PBEsol on HSE06 geometries run on 4H-SiC (space group P63mc), Be on C's site, 4H polytype, charge +3, spin 1/2, on the quasi-cubic site of C, about C1 symmetry, nucleus: Si with 3 C at 1.85 to 1.88 Å, with the most spin finished: site spin magnetisation (Voronoi-cell integration) = 0.196 electrons